{"formula": "orthorhombic Zn2Pd3Sr3", "sg": "Cmcm", "xc": "r²SCAN", "reflectance (450 nm) [%]": 45, "reflectance (550 nm) [%]": 55, "reflectance (633 nm) [%]": 58, "reflectance (650 nm) [%]": 58}
{"formula": "Ta4NbRh", "sg": "Cmmm", "xc": "r²SCAN", "reflectance (450 nm) [%]": 62, "reflectance (550 nm) [%]": 64, "reflectance (633 nm) [%]": 64, "reflectance (650 nm) [%]": 64}
{"formula": "Ba2CuAu3Sn4", "sg": "P-4m2", "xc": "r²SCAN", "reflectance (450 nm) [%]": 46, "reflectance (550 nm) [%]": 48, "reflectance (633 nm) [%]": 50, "reflectance (650 nm) [%]": 52}
{"formula": "Y5Ga2Ge", "sg": "I4/mcm", "xc": "r²SCAN", "reflectance (450 nm) [%]": 35, "reflectance (550 nm) [%]": 41, "reflectance (633 nm) [%]": 54, "reflectance (650 nm) [%]": 56}